Computed values

optPBE-vdW run on Ge2C in I-4m2, #119 (remark: doubtful: it includes the strain energy of another functional's geometry) finished: ΔH_f = 0.54 eV per atom